{"compound": "high-temperature barium metagermanate", "method": "HSE06 hybrid DFT", "calculated bandgap [eV]": 5.49}
{"compound": "Cu2MgSiSe3S", "space_group": "Cm", "system": "bands: hse06, direction: fastest, kelvin: 300, field: 100, length: 50, height: 1.2", "method": "ensemble Monte Carlo (on r²SCAN's valleys corrected by HSE06, with an input set by hand)", "remark": "with an input chosen by hand", "electron vd,max [10⁷ cm/s]": 1.67, "electric field to reach 90% of the maximum electron drift velocity [kV/cm]": 32, "threshold field Eth for peak electron velocity [kV/cm]": 46, "electron drift velocity reduction from E_peak to 2E_peak [%]": 26, "electron vd (100 kV/cm) [10⁷ cm/s]": 1.16, "average electron energy at 100 kV/cm [eV]": 0.757}